DFT results

When Zr<sub>3</sub>SiC(130) surface in Cmcm, orthorhombic is calculated with RPBE, the ΔE_O (RPBE) is -2.94 eV. When Al<sub>3</sub>AuHf<sub>2</sub>(01-12) surface in R-3m, rhombohedral is calculated with DFT-r2SCAN, the specific surface energy is 1.9 J m⁻². We ran r²SCAN+U on schafarzikite-type MnSb<sub>2</sub>O<sub>4</sub> and found that its formation enthalpy is -1.7 eV per atom. We ran r²SCAN+rVV10 on chalcopyrite cadmium silicon diarsenide in I-42d, tetragonal and found that its aa component of the lattice thermal conductivity tensor at room temperature (BTE with r2SCAN force constants) is 7.89 W m-1 K-1, its phonon thermal conductivity along b at room temperature from r²SCAN Boltzmann transport calculations is 7.89 W m-1 K-1, its lattice thermal conductivity along the c axis at room temperature (BTE, r2SCAN) is 6.81 W m-1 K-1, its MFP below which phonons contribute 50% of κ<sub>lat</sub> at room temperature (r²SCAN, BTE) is 212.6 nm, its mean κ<sub>lat</sub> at room temperature with no phonon–isotope scattering (r2SCAN phonon BTE) is 7.64 W m-1 K-1 and its 4-phonon to total scattering rate ratio for heat-carrying modes (phonon BTE, r2SCAN, 300 K) is 14.7 %. When Y<sub>2</sub>BC<sub>2</sub>(001) surface in I4/mmm, tetragonal is calculated with DFT-r2SCAN, the specific surface energy is 1.7 J m⁻². When Ag<sub>2</sub>SrGeS<sub>4</sub> in I-42m, tetragonal is calculated with DFT-r2SCAN, the formation enthalpy is -0.9 eV per atom. When Th<sub>2</sub>CI<sub>3</sub>(40-1) surface in C2/m, monoclinic is calculated with DFT-r2SCAN, the specific surface energy is 0.1 J m⁻². When double perovskite NbInSr<sub>2</sub>O<sub>6</sub>(11-1) surface in P2<sub>1</sub>/c, monoclinic is calculated with DFT-r2SCAN, the specific surface energy is 1.2 J m⁻². When CsCl-type HgCa is calculated with the Boltzmann equation for a metal (on r²SCAN's electron-phonon coupling, with PBEsol's spin-orbit correction), the electron mean free path λ at room temperature (r2SCAN, with any SOC correction) is 7.4 nm, the ρ<sub>ph</sub>(300 K) is 17.45 μΩ·cm, the 300 K resistivity of 8-nm-wide square nanowires from r2SCAN, corrected for spin-orbit interaction where applicable is 23.6 μΩ·cm, the Drude relaxation time at room temperature (r2SCAN, with any spin-orbit correction) is 8.3 fs, the r2SCAN electrical resistivity anisotropy ratio (max/min, including any SOC correction) is 1.00 and the phonon-limited resistivity at room temperature along the most conductive direction (r2SCAN, with any spin-orbit correction) is 17.45 μΩ·cm. When CdMn2SnO6 in R3 is calculated with r²SCAN, with HSE06's ε∞, the low-frequency dielectric constant is 16. When the (50-52) surface of LaRh6Ge4 in P-6m2 is calculated with DFT-r2SCAN, the specific surface energy is 1.7 J m⁻². We ran DFT-r2SCAN on Zr<sub>3</sub>Y<sub>2</sub>Si<sub>4</sub> in P4<sub>1</sub>2<sub>1</sub>2, tetragonal and found that its average volume per atom is 20 Å³ per atom.